First-principles data

spin-polarized r2SCAN+rVV10 on geometries relaxed without spin gives (001)-oriented polar orthorhombic Hf0.5Zr0.5O2 (space group Pca2_1) between short-circuited tantalum-terminated TaN(111) electrodes (8 cation planes thick, ordered alloy, rock-salt TaN strained to fit the film, abrupt single-domain model, polarization counted from cubic fluorite, polarized from bottom to top, with one O moved from the film's outermost layer into the electrode at the bottom interface, one per 79 Å², neutral cell) (remark: not checked against measurements; an electrode reconstructed; the defect is spread over several sites; an unfinished lab check has two electrodes in the wrong order) an energy change on moving that oxygen atom into the electrode of 0.60 eV.
RPBE on r2SCAN+rVV10 geometries gives a ferroelectric o-phase (Pca21) Hf0.5Zr0.5O2 (001) layer between two grounded Rh (110) contacts (8 cation planes thick, ordered alloy, fcc Rh strained to fit the film, abrupt single-domain model, polarization counted from cubic fluorite, polarized from bottom to top, with one O moved from the film's outermost layer into the electrode at the top interface, one per 79 Å², neutral cell) (remark: not checked against measurements; an unfinished lab check has two electrodes in the wrong order) an energy change on moving that oxygen atom into the electrode of 3.68 eV.
RPBE on r2SCAN+rVV10 geometries gives a shorted capacitor of polar (Pca21) Hf0.5Zr0.5O2 (001) between Pt(110) electrodes (8 cation planes thick, ordered alloy, fcc Pt strained to fit the film, abrupt single-domain model, polarization counted from cubic fluorite, polarized from bottom to top, with one O moved from the film's outermost layer into the electrode at the top interface, one per 79 Å², neutral cell) (remark: not checked against measurements; the electrode is strained by up to 5.7%; an electrode reconstructed; the defect is spread over several sites; includes a change in the film far from the defect; includes the electrode's rearranging; an unfinished lab check has two electrodes in the wrong order) an energy change on moving that oxygen atom into the electrode of 2.93 eV.
PBEsol on r2SCAN+rVV10 geometries predicts that a ferroelectric o-phase (Pca21) Hf0.5Zr0.5O2 (001) layer between two grounded Ir (110) contacts (8 cation planes thick, ordered alloy, fcc Ir strained to fit the film, abrupt single-domain model, polarization counted from cubic fluorite, polarized from bottom to top, with one O moved from the film's outermost layer into the electrode at the bottom interface, one per 79 Å², neutral cell) (remark: not checked against measurements; an unfinished lab check has two electrodes in the wrong order) has an energy change on moving that oxygen atom into the electrode of 4.66 eV.
spin-polarized r2SCAN+rVV10 on geometries relaxed without spin predicts that a short-circuited CoAl(110)/Hf0.5Zr0.5O2(001)/CoAl(110) capacitor with a ferroelectric Pca2_1 film (8 cation planes thick, ordered alloy, CsCl-type CoAl strained to fit the film, abrupt single-domain model, polarization counted from cubic fluorite, polarized from bottom to top, with one O moved from the film's outermost layer into the electrode at the bottom interface, one per 79 Å², neutral cell) (remark: not checked against measurements; the electrode is strained by up to 6.9%; an unfinished lab check has two electrodes in the wrong order) has an energy change on moving that oxygen atom into the electrode of 3.19 eV.
PBEsol on r2SCAN+rVV10 geometries gives a shorted capacitor of polar (Pca21) Hf0.5Zr0.5O2 (001) between Si-ended WSi2(001) electrodes (8 cation planes thick, ordered alloy, tetragonal WSi2 strained to fit the film, abrupt single-domain model, polarization counted from cubic fluorite, polarized from bottom to top, with one O moved from the film's outermost layer into the electrode at the top interface, one per 53 Å², neutral cell) (remark: not checked against measurements; an unfinished lab check has two electrodes in the wrong order) an energy change on moving that oxygen atom into the electrode of 4.02 eV.
spin-polarized r2SCAN+rVV10 on geometries relaxed without spin predicts that a short-circuited RuAl(110)/Hf0.5Zr0.5O2(001)/RuAl(110) capacitor with a ferroelectric Pca2_1 film (8 cation planes thick, ordered alloy, CsCl-type RuAl strained to fit the film, abrupt single-domain model, polarization counted from cubic fluorite, polarized from bottom to top, with one O moved from the film's outermost layer into the electrode at the top interface, one per 79 Å², neutral cell) (remark: not checked against measurements; an unfinished lab check has two electrodes in the wrong order) has an energy change on moving that oxygen atom into the electrode of 2.33 eV.
r2SCAN+rVV10 gives a short-circuited MoSi2(001)/Hf0.5Zr0.5O2(001)/MoSi2(001) capacitor with a ferroelectric Pca2_1 film and Si-terminated electrodes (8 cation planes thick, ordered alloy, tetragonal MoSi2 strained to fit the film, abrupt single-domain model, polarization counted from cubic fluorite, polarized from bottom to top, with one O moved from the film's outermost layer into the electrode at the top interface, one per 53 Å², neutral cell) (remark: not checked against measurements; an unfinished lab check has two electrodes in the wrong order) an energy change on moving that oxygen atom into the electrode of 4.40 eV.
PBEsol on r2SCAN+rVV10 geometries predicts that a ferroelectric o-phase (Pca21) Hf0.5Zr0.5O2 (001) layer between two grounded Mo (110) contacts (8 cation planes thick, ordered alloy, bcc Mo strained to fit the film, abrupt single-domain model, polarization counted from cubic fluorite, polarized from bottom to top, with one O moved from the film's outermost layer into the electrode at the bottom interface, one per 79 Å², neutral cell) (remark: not checked against measurements; the moved atom left the layer that it was put in; an unfinished lab check has two electrodes in the wrong order) has an energy change on moving that oxygen atom into the electrode of 2.22 eV.
spin-polarized r2SCAN+rVV10 on geometries relaxed without spin predicts that a shorted capacitor of polar (Pca21) Hf0.5Zr0.5O2 (001) between Ti-ended TiN(111) electrodes (8 cation planes thick, ordered alloy, rock-salt TiN strained to fit the film, abrupt single-domain model, polarization counted from cubic fluorite, polarized from bottom to top, with one O moved from the film's outermost layer into the electrode at the bottom interface, one per 79 Å², neutral cell) (remark: not checked against measurements; an electrode reconstructed; the vacancy moved or changed its form; the defect is spread over several sites; an unfinished lab check has two electrodes in the wrong order; the film became distorted at an interface) has an energy change on moving that oxygen atom into the electrode of 0.41 eV.